compound & space group & case & method & remark & result \\
\hline
silicon & - & B$_{\mathrm{Si}}$-Sn$_{\mathrm{Si}}$, lowest-energy structure taken separately for each charge & HSE06 & - & lowest principal value of the force dipole tensor at defect charge q = -1, Fermi level at the top of the valence band (positive when it dilates the crystal) -4.2 eV; intermediate principal value of the force dipole tensor (elastic dipole, positive for dilation of the crystal) in the -1 charge state, E$_{F}$ at the valence band top -4.2 eV; largest eigenvalue of the defect force-dipole tensor at charge -1, with the Fermi level at the valence band edge (positive when the defect expands the lattice) -2.7 eV \\
4H-silicon carbide & - & Ti$_{\mathrm{Si}}$, lowest-energy structure taken separately for each charge & HSE06 & not checked against measurements & lowest principal value of the force dipole tensor at defect charge q = -1, Fermi level at the top of the valence band (positive when it dilates the crystal) 9.4 eV; intermediate principal value of the force dipole tensor (elastic dipole, positive for dilation of the crystal) in the -1 charge state, E$_{F}$ at the valence band top 9.9 eV; largest eigenvalue of the defect force-dipole tensor at charge -1, with the Fermi level at the valence band edge (positive when the defect expands the lattice) 13.3 eV \\
monoclinic HfO2 & P21/c & interstitial Mo, in its lowest form at each charge & r²SCAN & the supercell may bias an open shell's anisotropy; not checked against measurements & lowest principal value of the force dipole tensor at defect charge q = +1, Fermi level at the top of the valence band (positive when it dilates the crystal) 13.2 eV; intermediate principal value of the force dipole tensor (elastic dipole, positive for dilation of the crystal) in the +1 charge state, E$_{F}$ at the valence band top 16.7 eV; largest eigenvalue of the defect force-dipole tensor at charge +1, with the Fermi level at the valence band edge (positive when the defect expands the lattice) 26.3 eV \\
monoclinic ZrO2 & P21/c & interstitial Ca, in the lowest form on its migration path & HSE06 & a rival form or path lies close; not checked against measurements & lowest principal value of the force dipole tensor at defect charge q = +2, Fermi level at the top of the valence band (positive when it dilates the crystal) 10.1 eV; intermediate principal value of the force dipole tensor (elastic dipole, positive for dilation of the crystal) in the +2 charge state, E$_{F}$ at the valence band top 22.7 eV; largest eigenvalue of the defect force-dipole tensor at charge +2, with the Fermi level at the valence band edge (positive when the defect expands the lattice) 24.9 eV \\
zinc oxide & - & Sn$_{\mathrm{Zn}}$, lowest-energy structure taken separately for each charge & HSE06 & not checked against measurements & lowest principal value of the force dipole tensor at defect charge q = +2, Fermi level at the top of the valence band (positive when it dilates the crystal) 8.5 eV; intermediate principal value of the force dipole tensor (elastic dipole, positive for dilation of the crystal) in the +2 charge state, E$_{F}$ at the valence band top 12.4 eV; largest eigenvalue of the defect force-dipole tensor at charge +2, with the Fermi level at the valence band edge (positive when the defect expands the lattice) 12.4 eV \\
β-silicon nitride & No. 176 & Rh$_{\mathrm{Si}}$, lowest-energy structure taken separately for each charge & r²SCAN & the supercell may bias an open shell's anisotropy; not checked against measurements & lowest principal value of the force dipole tensor at defect charge q = -1, Fermi level at the top of the valence band (positive when it dilates the crystal) 4.5 eV; intermediate principal value of the force dipole tensor (elastic dipole, positive for dilation of the crystal) in the -1 charge state, E$_{F}$ at the valence band top 17.5 eV; largest eigenvalue of the defect force-dipole tensor at charge -1, with the Fermi level at the valence band edge (positive when the defect expands the lattice) 21.5 eV \\
α-quartz SiO2 & P3221 & Se on O's site, in its lowest form at each charge & DD-r2SCAN & the supercell may bias an open shell's anisotropy; not checked against measurements & lowest principal value of the force dipole tensor at defect charge q = +1, Fermi level at the top of the valence band (positive when it dilates the crystal) 1.0 eV; intermediate principal value of the force dipole tensor (elastic dipole, positive for dilation of the crystal) in the +1 charge state, E$_{F}$ at the valence band top 3.0 eV; largest eigenvalue of the defect force-dipole tensor at charge +1, with the Fermi level at the valence band edge (positive when the defect expands the lattice) 10.3 eV \\
hafnon (hafnium silicate) & - & Sn$_{\mathrm{Hf}}$, lowest-energy structure taken separately for each charge & r²SCAN & not checked against measurements & algebraically smallest eigenvalue of P$_{ij}$, the elastic dipole tensor, in the 0 charge state (positive if the crystal expands) -2.2 eV; intermediate principal elastic dipole component, charge 0 (sign convention: positive = expansive) -2.2 eV; highest principal component of the elastic dipole tensor, P$_{max}$ (charge state 0, positive for expansion of the host) 0.9 eV \\
IGZO & No. 10 & In$_{\mathrm{i}}$, cation-ordered structure, lowest-energy configuration for each charge state & HSE06 & not checked against measurements & lowest principal value of the force dipole tensor at defect charge q = +3, Fermi level at the top of the valence band (positive when it dilates the crystal) 14.4 eV; intermediate principal value of the force dipole tensor (elastic dipole, positive for dilation of the crystal) in the +3 charge state, E$_{F}$ at the valence band top 24.2 eV; largest eigenvalue of the defect force-dipole tensor at charge +3, with the Fermi level at the valence band edge (positive when the defect expands the lattice) 47.9 eV \\
cubic yttrium oxide & - & Ge$_{\mathrm{Y}}$, lowest-energy structure taken separately for each charge & r²SCAN & not checked against measurements & lowest principal value of the force dipole tensor at defect charge q = +1, Fermi level at the top of the valence band (positive when it dilates the crystal) -11.2 eV; intermediate principal value of the force dipole tensor (elastic dipole, positive for dilation of the crystal) in the +1 charge state, E$_{F}$ at the valence band top -11.2 eV; largest eigenvalue of the defect force-dipole tensor at charge +1, with the Fermi level at the valence band edge (positive when the defect expands the lattice) -6.1 eV \\
HZO & No. 7 & Fe$_{\mathrm{Hf}}$, atomically ordered alloy, global-minimum geometry for each charge state q & DD-r2SCAN & the supercell may bias an open shell's anisotropy; not checked against measurements & lowest principal value of the force dipole tensor at defect charge q = -1, Fermi level at the top of the valence band (positive when it dilates the crystal) -3.0 eV; intermediate principal value of the force dipole tensor (elastic dipole, positive for dilation of the crystal) in the -1 charge state, E$_{F}$ at the valence band top -2.3 eV; largest eigenvalue of the defect force-dipole tensor at charge -1, with the Fermi level at the valence band edge (positive when the defect expands the lattice) 1.9 eV \\
A-type lanthanum oxide & - & Si$_{\mathrm{La}}$-V$_{\mathrm{O}}$, lowest-energy structure taken separately for each charge & DD-r2SCAN & not checked against measurements & lowest principal value of the force dipole tensor at defect charge q = +3, Fermi level at the top of the valence band (positive when it dilates the crystal) -13.3 eV; intermediate principal value of the force dipole tensor (elastic dipole, positive for dilation of the crystal) in the +3 charge state, E$_{F}$ at the valence band top -7.8 eV; largest eigenvalue of the defect force-dipole tensor at charge +3, with the Fermi level at the valence band edge (positive when the defect expands the lattice) 7.3 eV \\
bixbyite indium oxide & - & Ti$_{\mathrm{In}}$-O$_{\mathrm{i}}$, lowest-energy structure taken separately for each charge & r²SCAN & not checked against measurements & lowest principal value of the force dipole tensor at defect charge q = -1, Fermi level at the top of the valence band (positive when it dilates the crystal) -1.9 eV; intermediate principal value of the force dipole tensor (elastic dipole, positive for dilation of the crystal) in the -1 charge state, E$_{F}$ at the valence band top 3.3 eV; largest eigenvalue of the defect force-dipole tensor at charge -1, with the Fermi level at the valence band edge (positive when the defect expands the lattice) 7.1 eV \\
germanium & - & As$_{\mathrm{Ge}}$-P$_{\mathrm{Ge}}$, lowest-energy structure taken separately for each charge & DD-r2SCAN & - & algebraically smallest eigenvalue of P$_{ij}$, the elastic dipole tensor, in the 0 charge state (positive if the crystal expands) -2.7 eV; intermediate principal elastic dipole component, charge 0 (sign convention: positive = expansive) -2.7 eV; highest principal component of the elastic dipole tensor, P$_{max}$ (charge state 0, positive for expansion of the host) 7.2 eV \\
wurtzite GaN & P63mc & interstitial Rh, in its lowest form at each charge & HSE06 & not checked against measurements & lowest principal value of the force dipole tensor at defect charge q = +1, Fermi level at the top of the valence band (positive when it dilates the crystal) 15.0 eV; intermediate principal value of the force dipole tensor (elastic dipole, positive for dilation of the crystal) in the +1 charge state, E$_{F}$ at the valence band top 23.4 eV; largest eigenvalue of the defect force-dipole tensor at charge +1, with the Fermi level at the valence band edge (positive when the defect expands the lattice) 23.4 eV \\
WC-type tantalum nitride & - & Ge$_{\mathrm{Ta}}$-V$_{\mathrm{Ta}}$, most stable configuration on the diffusion path & r²SCAN & a rival form or path lies close; not checked against measurements & lowest principal elastic dipole moment (positive sign: defect expands the lattice) -11.6 eV; intermediate principal elastic dipole component (sign convention: positive = expansive) -2.2 eV; P$_{1}$ (elastic dipole principal values ordered P$_{1}$ ≥ P$_{2}$ ≥ P$_{3}$, positive for dilatation of the crystal) -2.2 eV \\
rutile GeO2 & P42/mnm & Cu on Ge's site, in its lowest form at each charge & r²SCAN & the supercell may bias an open shell's anisotropy; not checked against measurements & algebraically smallest eigenvalue of P$_{ij}$, the elastic dipole tensor, in the 0 charge state (positive if the crystal expands) 1.1 eV; intermediate principal elastic dipole component, charge 0 (sign convention: positive = expansive) 4.6 eV; highest principal component of the elastic dipole tensor, P$_{max}$ (charge state 0, positive for expansion of the host) 5.1 eV \\
rutile tin dioxide & - & Mg$_{\mathrm{Sn}}$, lowest-energy structure taken separately for each charge & HSE06 & not checked against measurements & lowest principal value of the force dipole tensor at defect charge q = -2, Fermi level at the top of the valence band (positive when it dilates the crystal) 0.3 eV; intermediate principal value of the force dipole tensor (elastic dipole, positive for dilation of the crystal) in the -2 charge state, E$_{F}$ at the valence band top 1.0 eV; largest eigenvalue of the defect force-dipole tensor at charge -2, with the Fermi level at the valence band edge (positive when the defect expands the lattice) 5.3 eV \\
α-alumina & - & H$_{\mathrm{i}}$, lowest-energy structure taken separately for each charge & r²SCAN & not checked against measurements & lowest principal value of the force dipole tensor at defect charge q = -1, Fermi level at the top of the valence band (positive when it dilates the crystal) -6.5 eV; intermediate principal value of the force dipole tensor (elastic dipole, positive for dilation of the crystal) in the -1 charge state, E$_{F}$ at the valence band top 16.6 eV; largest eigenvalue of the defect force-dipole tensor at charge -1, with the Fermi level at the valence band edge (positive when the defect expands the lattice) 16.6 eV \\
zircon (ZrSiO$_{4}$) & - & B$_{\mathrm{i}}$, most stable configuration on the diffusion path & r²SCAN & not checked against measurements & lowest principal value of the force dipole tensor at defect charge q = +3, Fermi level at the top of the valence band (positive when it dilates the crystal) 2.9 eV; intermediate principal value of the force dipole tensor (elastic dipole, positive for dilation of the crystal) in the +3 charge state, E$_{F}$ at the valence band top 8.4 eV; largest eigenvalue of the defect force-dipole tensor at charge +3, with the Fermi level at the valence band edge (positive when the defect expands the lattice) 12.1 eV \\
β-Ga2O3 & C2/m & Ge on Ga's site next to a vacancy of Ga, in its lowest form at each charge & HSE06 & not checked against measurements & lowest principal value of the force dipole tensor at defect charge q = -2, Fermi level at the top of the valence band (positive when it dilates the crystal) -13.5 eV; intermediate principal value of the force dipole tensor (elastic dipole, positive for dilation of the crystal) in the -2 charge state, E$_{F}$ at the valence band top 4.8 eV; largest eigenvalue of the defect force-dipole tensor at charge -2, with the Fermi level at the valence band edge (positive when the defect expands the lattice) 6.8 eV \\
BN & F-43m & B on N's site, in its lowest form at each charge & HSE06 & the spin is unsure; not checked against measurements & algebraically smallest eigenvalue of P$_{ij}$, the elastic dipole tensor, in the 0 charge state (positive if the crystal expands) 8.4 eV; intermediate principal elastic dipole component, charge 0 (sign convention: positive = expansive) 9.3 eV; highest principal component of the elastic dipole tensor, P$_{max}$ (charge state 0, positive for expansion of the host) 16.3 eV \\
cubic diamond (carbon) & - & B$_{\mathrm{i}}$, lowest-energy structure taken separately for each charge & r²SCAN & - & lowest principal value of the force dipole tensor at defect charge q = +1, Fermi level at the top of the valence band (positive when it dilates the crystal) 16.9 eV; intermediate principal value of the force dipole tensor (elastic dipole, positive for dilation of the crystal) in the +1 charge state, E$_{F}$ at the valence band top 26.9 eV; largest eigenvalue of the defect force-dipole tensor at charge +1, with the Fermi level at the valence band edge (positive when the defect expands the lattice) 50.9 eV \\
wurtzite AlN & P63mc & Li on Al's site, in its lowest form at each charge & HSE06 & not checked against measurements & lowest principal value of the force dipole tensor at defect charge q = -1, Fermi level at the top of the valence band (positive when it dilates the crystal) -4.4 eV; intermediate principal value of the force dipole tensor (elastic dipole, positive for dilation of the crystal) in the -1 charge state, E$_{F}$ at the valence band top 10.4 eV; largest eigenvalue of the defect force-dipole tensor at charge -1, with the Fermi level at the valence band edge (positive when the defect expands the lattice) 10.4 eV \\
niobium & - & O$_{\mathrm{i}}$, most stable configuration on the diffusion path & PBEsol & this method missed its lab check & lowest principal elastic dipole moment (positive sign: defect expands the lattice) 5.9 eV; intermediate principal elastic dipole component (sign convention: positive = expansive) 5.9 eV; P$_{1}$ (elastic dipole principal values ordered P$_{1}$ ≥ P$_{2}$ ≥ P$_{3}$, positive for dilatation of the crystal) 14.4 eV \\
silver & - & Zr$_{\mathrm{Ag}}$-V$_{\mathrm{Ag}}$, most stable configuration on the diffusion path & PBEsol & a rival form or path lies close; this method missed its lab check & lowest principal elastic dipole moment (positive sign: defect expands the lattice) -0.5 eV; intermediate principal elastic dipole component (sign convention: positive = expansive) -0.5 eV; P$_{1}$ (elastic dipole principal values ordered P$_{1}$ ≥ P$_{2}$ ≥ P$_{3}$, positive for dilatation of the crystal) -0.3 eV \\
CuAu-I ordered InGaAs2 & P-4m2 & interstitial Al, an ordered alloy, in the lowest form on its migration path & HSE06 & not checked against measurements & lowest principal value of the force dipole tensor at defect charge q = +3, Fermi level at the top of the valence band (positive when it dilates the crystal) 6.7 eV; intermediate principal value of the force dipole tensor (elastic dipole, positive for dilation of the crystal) in the +3 charge state, E$_{F}$ at the valence band top 13.3 eV; largest eigenvalue of the defect force-dipole tensor at charge +3, with the Fermi level at the valence band edge (positive when the defect expands the lattice) 13.3 eV \\
zinc-blende SiGe & - & Mn$_{\mathrm{Si}}$, atomically ordered alloy, global-minimum geometry for each charge state q & DD-r2SCAN & not checked against measurements & algebraically smallest eigenvalue of P$_{ij}$, the elastic dipole tensor, in the 0 charge state (positive if the crystal expands) 0.5 eV; intermediate principal elastic dipole component, charge 0 (sign convention: positive = expansive) 0.5 eV; highest principal component of the elastic dipole tensor, P$_{max}$ (charge state 0, positive for expansion of the host) 7.5 eV \\